Simulation summary

Compound; Space group; System; Theory; Remark; Result
CH3CCH* dissociation to CH3CC* and H* on the Al/Ni-terminated NiAl(110) surface at a preadsorbed Al coverage of 12.8 nm⁻²; -; 0.94 nm² cell; optB88-vdW//rev-vdW-DF2; the same calculation in rev-vdW-DF2 missed its lab check on clean surfaces' barriers; "activation energy (E_a) relative to the adsorbed reactant state 1.79 eV; activation energy of the reverse reaction from the separately adsorbed products 1.11 eV; TS energy vs. gas-phase reactant -0.02 eV; change in apparent activation energy relative to the clean surface, both measured from the gas phase 0.49 eV"
gas-phase reaction SnCl4 + H2S → SnCl3(SH) + HCl; -; -; PBE0-D3(BJ); -; "modulus of the imaginary harmonic frequency of the transition structure 547 cm-1; S···H separation in the TS structure for the bond undergoing scission 1.572 angstrom; Sn···Cl separation in the TS structure for the bond undergoing scission 2.660 angstrom; R_TS(Cl-H) for bond formation 1.625 angstrom; R_TS(Sn-S) for bond formation 2.540 angstrom"
step Ti(C2H5)(CH3)Cl2* + H* → Ti(CH3)Cl2* + C2H6* on Al3Ti(110) with Al termination; -; -; optB88-vdW//rev-vdW-DF2; the same calculation in rev-vdW-DF2 missed its lab check; activation energy relative to the separately adsorbed reactants 0.83 eV
O_i in a-InGaZnO4; -; at a site where it rests at charge 0 as a peroxide ion, with O bonded to Ga at 1.91 Å, In at 2.63 Å, and O bonded to In at 2.17 Å, In at 2.24 Å, Fermi level at the conduction band minimum, against ½O2; HISS; "a learned potential made the glass; not checked against measurements, and a related check on crystals missed; one site in one model; includes a lasting rearrangement of the glass"; energy of formation for charge state -2 -2.31 eV
a-SiO2 slab with 4.1 surface OH per nm²; -; "reaction O-[C5H13O2Si]* + Hf(NMe2)4 → O-Hf(NMe2)3* + [C5H13O2Si]NMe2 (Hf(NMe2)4 = tetrakis(dimethylamido)hafnium) at a full inhibitor layer of trimethoxy(propyl)silane (bound by Si(nPr)(OMe)3 + H* → SiC5H13O2* + CH4O; 2.8 per nm²), less one molecule per cell,, 1.45 nm² cell"; r2SCAN+rVV10; "an unconfirmed saddle; one patch of a glass that a learned potential made; the slab has a lower form"; "partial charge of the reacting O atom at the transition state from Bader analysis -1.62 e; partial charge of the reacting Si atom at the transition state from Bader analysis 3.15 e; partial charge of the reacting Hf atom at the transition state from Bader analysis 2.47 e; partial charge of the reacting N atom at the transition state from Bader analysis -1.48 e"
reaction Ru(dmbd)(CO)3* → Ru(dmbd)(CO)2* + CO* on Ru(0001) precovered with 5.0 O per nm²; -; 1.59 nm² cell, dmbd: 2,3-dimethylbutadiene; rev-vdW-DF2; -; "TS Ru···C distance (bond cleavage) 2.66 angstrom; transition-state imaginary-mode wavenumber with immobile slab atoms, sign dropped 95 cm-1; net Bader charge of the adsorbate at the transition state -0.95 e; ΔE_ZPE‡ for the forward reaction 0.00 eV"
F-43m InAs with [Si_In] = 1.1×10²¹ cm⁻³ (6.25% of In sites); -; periodic array of neutral dopants, at the undoped r2SCAN+rVV10 lattice, no spin-orbit coupling; TASK on r2SCAN geometries; "not checked against measurements; the sampled k-points may miss some valleys"; E_F relative to the CB edge 1.369 eV
gaseous IrCl2⁺; -; quintet, cation of: iridium dichloride; B2GP-PLYP-D3(BJ)//ωB97X-D3(BJ); -; electronic energy of the triplet state with respect to the quintet state 0.22 eV
an isolated pair of neutral Ne and Y atoms; -; lowest electronic state found, relative to the separate atoms; scalar-relativistic r2SCAN; not checked against measurements; "interatomic potential energy U(r) at r = 1.8 Å 2.602 eV; interatomic potential energy U(r) at r = 2 Å 1.210 eV; interatomic potential energy U(r) at r = 2.2 Å 0.606 eV; interatomic potential energy U(r) at r = 2.4 Å 0.322 eV; interatomic potential energy U(r) at r = 2.6 Å 0.189 eV; interatomic potential energy U(r) at r = 2.8 Å 0.117 eV"
one gold atom on an unsupported, defect-free monolayer of InSe; -; -; rev-vdW-DF2 on r2SCAN+rVV10 geometries; "the same calculation in r2SCAN+rVV10 missed its lab check; may not be converged"; transition-state energy for penetration relative to the free atom -0.55 eV
hydroxylated α-Al2O3(0001), with 15.3 bridging OH per nm²; -; band of the Mo-F stretch of F bonded to Mo (2 modes per cell) at the reacting site before the step O-MoF5* + H2O → O-MoF4(OH)* + HF (earlier: MoF6 binds at O-H and loses F as HF), 1.4 nm² cell; r2SCAN+rVV10; not checked against measurements; IR intensity per cell with the field normal to the surface 94 km/mol
carbon-depositing step CHCHC* → C2H2* + C* on the (111) face of platinum; -; -; rev-vdW-DF2; -; "C···C distance in the TS, breaking bond 2.11 angstrom; transition-state imaginary-mode wavenumber with immobile slab atoms, sign dropped 314 cm-1; net Bader charge of the adsorbate at the transition state -0.25 e; ΔE_ZPE‡ for the forward reaction -0.08 eV"
interstitial B at the Σ11 (113)[1-10] symmetric tilt grain boundary in fluorite CoSi2; -; one solute atom per 0.94 nm²; DFT-r2SCAN; not checked against measurements; E_seg at the most stable site, relative to a bulk CoSi2 interstitial site (negative = bound) -1.56 eV
Ni1 Si1; Pnma; interstitial S (S_i) diffusion, at rest S takes a site of Ni and pushes that atom out, in the fastest direction, along [010]; RPBE + harmonic transition-state theory on rescaled r2SCAN geometries and vibrations; "not checked against measurements; the small cell strains the saddle, raising its energy; the barrier within one plane is at rougher settings; one saddle of the network is mostly a move of host atoms, with an assumed prefactor; an unconverged hop may be higher; a lower path may have been missed; most of the impurity would be trapped at vacancies, so a measured diffusivity would be lower"; "log₁₀[D(100 °C)/(m² s⁻¹)] -23.1; log₁₀[D(400 °C)/(m² s⁻¹)] -15.9; log₁₀[D(800 °C)/(m² s⁻¹)] -12.6; diffusion activation energy Q (from the slope of the Arrhenius plot at 400 °C) 1.19 eV; log₁₀[D₀/(m² s⁻¹)] at 400 °C -7.0"
reaction SnF3I(g) + e⁻ → SnF2I⁻(g) + F(g); -; -; ωB97M-V//ωB97X-D3(BJ); not checked against measurements; E_th (thermochemical, 0 K) 0.49 eV
monoclinic (P21/c) Hf0.5Zr0.5O2 with Ti on 12.5% of the cation sites; -; clamped to the polar phase's (001) plane at 0% biaxial strain, in its own lowest orientation, one quasi-random Hf14Zr14Ti4O64 cell; HSE06 on r2SCAN+rVV10 geometries; not checked against measurements; theoretical energy band gap (counting any defect levels) 4.70 eV
surface obtained by adsorbing 5.0 HBr per nm² on bare a-HfO2; -; 1.20 nm² cell; RPBE//r2SCAN+rVV10; "a rebuilt layer, which a real surface needn't reach; one patch of a glass that a learned potential made"; vacuum level offset between the modified and unmodified surfaces (modified minus unmodified), referenced to the bulk-like region of the slab 0.90 eV
electron-induced dipolar dissociation of gaseous WO2I2 into O⁻ and WOI2⁺; -; -; PBE0-D3(BJ)//ωB97X-D3(BJ); not checked against measurements; E_th (thermochemical, 0 K) 13.66 eV
CH2NH2(ad) → CH2NH(ad) + H(ad) on β-Mo2N(001) (Mo/N-terminated); -; -; harmonic transition-state theory on r2SCAN+rVV10//rev-vdW-DF2; the same calculation in rev-vdW-DF2 missed its lab check on barriers; base-10 logarithm of the per-site reverse rate constant in s⁻¹ at 300 °C and unit coverages -1.2
dissociation of an isolated C2F5Cl molecule into CF3CFCl and F⁻ upon capture of a free electron; -; parent molecule: chloropentafluoroethane; r2SCAN-D4//ωB97X-D3(BJ); not checked against measurements; E_th (thermochemical, 0 K) 1.52 eV
S substituting for Rh at the Σ5 (310)[001] symmetric tilt grain boundary in CsCl-type RhAl; -; one solute atom per 0.84 nm²; DFT-r2SCAN; not checked against measurements; "solute-induced change in the work of separation per solute atom in the Rice-Wang model, lowest-energy site on either fracture surface (negative = embrittling) -2.91 eV; solute-induced change in work of separation, with the solute at its most stable site on either fracture surface -0.55 J m-2; ΔE_seg,surf vs substitutional site in bulk RhAl, most stable site on either fracture surface, negative if bound -5.12 eV"
isolated neutral Se–Se atom pair; -; lowest electronic state found, spin-unrestricted; scalar-relativistic r2SCAN; -; "⟨S²⟩ at 0.25 Å 2.00; ⟨S²⟩ at 0.3 Å 0.00; ⟨S²⟩ at 0.35 Å 0.00; ⟨S²⟩ at 0.4 Å 0.00; ⟨S²⟩ at 0.45 Å 0.00; ⟨S²⟩ at 0.5 Å 0.00"
MoO((CH3)3CN) surface species on Mo(111); -; -; rev-vdW-DF2; -; d_Mo–O of the adsorbed species 1.97 angstrom
[MoO(OH)(H2O)4]²⁺ in aqueous solution; -; distorted octahedral, doublet; B3LYP-D4/C-PCM with no outer waters; -; "molybdenum–oxo bond distance 1.663 angstrom; Mo–OH bond length 1.886 angstrom; shortest molybdenum–water bond length 2.085 angstrom; longest Mo–OH2 bond length 2.273 angstrom"
the aqueous cleavage of the Si-O bond of SiF3-OSi(OH)F2 (a cluster model of SiO2) by H3PO4; -; 3 further explicit waters, etchant at 1 mol/L, associative path; r2SCAN-D4/SMD//B3LYP-D4; "this method missed its lab check; the change with temperature is unreliable"; "log10 of the pseudo-first-order Eyring rate constant per bond in s⁻¹ at 80 °C and 1 mol/L etchant 5.3; log10 of the pseudo-first-order Eyring rate constant per bond in s⁻¹ at 160 °C and 1 mol/L etchant 5.3"
Al1 Co1; Pm-3m; C bound to the Al vacancy, C next to 4 Co and 1 Al, including the vacancy's formation, C taken from diamond, removed Al referred to the pure element; r2SCAN+rVV10 on rescaled r2SCAN geometries; "not checked against measurements; run without spin, though r2SCAN would give the crystal moments"; solution energy without ZPE correction 4.74 eV
a shorted capacitor of wurtzite Al0.67Sc0.33N (0001) between Pt(111) electrodes; -; 8 cation planes thick, ordered alloy with zigzag chains of the rarer cation, fcc Pt strained to fit the film, abrupt single-domain model, with Al in place of all the outermost cations at its top interface, polarized away from the top interface; r2SCAN+rVV10; not checked against measurements; out-of-plane polarization ratio P_mid-film/P_bulk 101 %
the reaction SiBrN(CH3)2* → N(CH3)2* + SiBr* on Si-terminated Mo3Si(110); -; -; rev-vdW-DF2; -; "TS N···Si distance (bond cleavage) 2.82 angstrom; transition-state imaginary-mode wavenumber with immobile slab atoms, sign dropped 124 cm-1; net Bader charge of the adsorbate at the transition state -0.84 e; ΔE_ZPE‡ for the forward reaction -0.06 eV"
[Cu(H2O)6]²⁺ + C3H5O3⁻ = [Cu(C3H5O3)(H2O)4]⁺ + 2 H2O (aqueous); -; ligand, in any protonation state: L-lactate; ωB97M-V/SMD//B3LYP-D4 with 12 explicit outer waters; "this method missed its lab check; the method's mean absolute error on like measurements is 1.8 log units"; "decadic logarithm of the complexation constant at 25 °C 4.1; Δ_rG⦵(25 °C) -23.4 kJ mol⁻¹"
an isolated pair of neutral Na and Y atoms; -; lowest electronic state found, head-on collision, by centre-of-mass energy; scalar-relativistic r2SCAN; not checked against measurements; "closest-approach distance at 1000 eV 0.4807 angstrom; closest-approach distance at 3000 eV 0.3134 angstrom"
a parallel bilayer of MgCl2 on H-MoTe2 sliding from AbA BcA to AbA CaB stacking; -; sites lettered from the bottom, anions in capitals, strained to a common lattice; DFT (LDA); not checked against measurements; "lattice constant 3.495 angstrom; change in the vacuum-to-vacuum electric potential difference, top minus bottom -3.0 mV; switchable 2D polarization (half the absolute change in out-of-plane dipole moment per unit area) 0.013 pC/m; sliding barrier (out of AbA BcA stacking) 14.68 meV per unit cell; sliding barrier per area (out of AbA BcA stacking) 1.388 meV/Å²; E_barrier for sliding from AbA CaB 4.12 meV per unit cell"
otherwise hydrogen-terminated Si(110) surface; -; "reaction SnH3* → SnH* + H2(g) (elimination from an adsorbed fragment; the group's H leaves with one of its own H atoms) at two bonded surface atoms (Si-SnH3 and Si-H), 1.25 nm² cell"; ωB97M-V//r2SCAN+rVV10 with a CCSD(T) cluster correction; "not checked against measurements; the surface rearranged as it relaxed"; "ΔE_rxn (separated products) 0.58 eV; E_rxn, adsorbed final state, no desorption 0.48 eV; E_des of the gaseous product 0.11 eV"